1. VTa<sub>5</sub>C<sub>3</sub> in #156, neutral point defect Va<sub>Ta</sub> (site 1 of 5), 36-atom cell, from the pure elements: r2SCAN+SOC (remark: doubtful: it includes the strain energy of another functional's geometry) E<sub>f</sub> 5.3 eV
2. Sn4GeS4Se6 in Cm, sheet, 1 layer: r2SCAN+D3(BJ) directionally averaged hole effective mass (harmonic mean) 0.345 mₑ
3. NaCrF6 in Fm-3m, (001) surface, 8.1 Å film: hybrid DFT (HSE06) theoretical band gap 2.9 eV
4. Sr<sub>3</sub>SSe<sub>2</sub> in #164, (11-20) face, 10.8 Å film: HISS ionisation energy 4.8 eV
5. TiCrAgS<sub>4</sub> in #24, neutral point defect Ag<sub>Cr</sub>, 28-atom cell: N12 (remark: doubtful: the moment doesn't fit the electron count, so bands are partly filled on this k-mesh) net spin magnetisation per cell 8.376 μB, max. atomic spin moment m<sub>s</sub> 2.666 μB
6. RuBa<sub>2</sub>LiO<sub>6</sub> in #166: DFT (r2SCAN) mean density of states in a window of roughly ±0.4 eV centred on E<sub>F</sub> 0.384 states/eV per atom, degree of spin polarisation around E<sub>F</sub> 73.30 %, max. atomic spin moment m<sub>s</sub> 0.683 μB
7. ZnTi<sub>4</sub>N<sub>2</sub> in #63, neutral point defect Zn<sub>Ti</sub> (14-fold site), 42-atom cell: DFT-LDA mean density of states in a window of roughly ±0.4 eV centred on E<sub>F</sub> 0.498 states/eV per atom
8. BiSb<sub>2</sub>GaTe<sub>6</sub> in #8, sheet, 1 layer: r2SCAN+D3(BJ) enthalpy of formation -0.1 eV atom⁻¹
9. Ru<sub>2</sub>MoZr<sub>3</sub>Si<sub>3</sub> in #8, point defect Hf<sub>Zr</sub> (site 1 of 2), 1 in 9: DFT (r2SCAN) mean density of states in a window of roughly ±0.4 eV centred on E<sub>F</sub> 0.339 states/eV per atom
10. Cd4ZnS5 in R3m: DFT (PBEsol) directionally averaged hole effective mass (harmonic mean) 0.306 mₑ, Hill-averaged shear modulus G<sub>H</sub> 19.30 GPa, VRH Young's modulus 52.57 GPa, elastic stiffness constant C<sub>11</sub> 92.62 GPa, elastic stiffness constant C<sub>12</sub> 48.46 GPa
11. AgPd<sub>3</sub>Te in #11, (010) face, 7.1 Å film: r2SCAN+SOC work function φ 4.8 eV
12. beta-HgS in #216, point defect Nb<sub>Hg</sub>, 1 in 16: DFT (r2SCAN) (remark: doubtful: the moment doesn't fit the electron count, so bands are partly filled on this k-mesh) net spin magnetisation per cell 1.963 μB, max. atomic spin moment m<sub>s</sub> 1.100 μB
13. W<sub>5</sub>Ta<sub>6</sub>Ti in #71, neutral point defect V<sub>Ta</sub> (next to 1 Ti and 7 W), 24-atom cell, from the pure elements: DFT (PBEsol) E<sub>f</sub> 4.7 eV
14. PdMgSr in #62, (100) face, 15.0 Å film: DFT (r2SCAN) theoretical band gap 0.0 eV
15. Ti2NbNi3Cu3Al3 in Imm2: MACE-MPA-0 (machine-learned potential) atomic volume 13 Å³/atom
16. PtSn<sub>2</sub>HfS<sub>8</sub> in #156, point defect Se<sub>S</sub> (site 6 of 8), 1 in 24: r2SCAN+rVV10 energy of substitution 0.3 eV